First-principles data

[optB88-vdW//rev-vdW-DF2] MoO₂Br₂ on Al/Mo(321) at an Al precoverage of 5.4 atoms/nm², simulation cell of 1.11 nm² in the surface plane (remark: the same calculation in rev-vdW-DF2 missed its lab check on clean surfaces; it may split as it lands): chemisorption or physisorption energy (negative if bound) = -5.54 eV